Calculated properties

Within HSE06, vanadium (V, which isn't a vacancy) on Si's site next to interstitial H in 4H-SiC in P63mc (4H polytype, charge 0, spin 1, on the quasi-cubic site of Si, about Cs symmetry, nucleus: Si with 4 C at 1.84 to 1.89 Å, 3.12 Å from the atom with the most spin, mean of 2 alike) (remark: the isotropic part lacks core polarization) is found to have a smallest-magnitude principal value of the ²⁹Si hyperfine tensor of -5.17 MHz, an intermediate-magnitude principal value of the ²⁹Si hyperfine tensor of -5.67 MHz and a largest-magnitude principal component of A(²⁹Si) of -7.25 MHz. The Au_{Si}-Sb_{Si} complex in Si (charge +1, spin 1/2, about Cs symmetry, nucleus: Si with 4 Si at 2.34 to 2.36 Å, 3.75 Å from the atom with the most spin) was studied in HSE06 (remark: the ground state is unsure; the isotropic part lacks core polarization), where its smallest-magnitude principal value of the ²⁹Si hyperfine tensor equals -10.2 MHz, its intermediate-magnitude principal value of the ²⁹Si hyperfine tensor equals -10.5 MHz and its largest-magnitude principal component of A(²⁹Si) equals -22.4 MHz.